Calculated properties

1. hfac adsorbed on Ru(0001), hfac: hexafluoroacetylacetonate: r2SCAN+rVV10//rev-vdW-DF2 (remark: the same calculation in rev-vdW-DF2 missed its lab check) formation energy (against H2O(g), CH4(g), HF(g) and H2(g)) 7.88 eV
2. C(CHCH3)CHCH(O)CHCHCH ring adsorbed on Mo(111): rev-vdW-DF2 (remark: this method missed its lab check) formation energy (against CH4(g), H2O(g) and H2(g)) 5.38 eV
3. Cl interstitial in low-density amorphous InGaZnO4 (5.53 g/cm³), site where it sits as a chloride ion in charge state -1, Cl bonded to Ga at 2.37 Å and Zn at 2.43 Å, EF at the CBM, relative to ½Cl2: HSE06 hybrid DFT (remark: a learned potential made the glass; not checked against measurements; one site in one model) formation energy (charge -1) -0.86 eV